Q: What does rev-vdW-DF2 give for NbMoS4 in P-6m2 (+1.5% uniaxial strain along [11-20])?
A: The electronic density of states near the Fermi level (within about 0.2 eV) is 0.448 states/eV per atom, the E<sub>strained</sub> − E<sub>unstrained</sub> is 2.281 meV atom⁻¹ and the σ (uniaxial, tension positive) is 2.502 GPa.

Q: What does LDA give for NbTi<sub>3</sub>Si<sub>2</sub>Ge<sub>2</sub> in Pmmm (ε = +2% along [001], all other strain components zero)?
A: The electronic density of states near the Fermi level (within about 0.2 eV) is 0.635 states/eV per atom, the E<sub>strained</sub> − E<sub>unstrained</sub> is 4.575 meV atom⁻¹ and the σ (uniaxial, tension positive) is 4.801 GPa.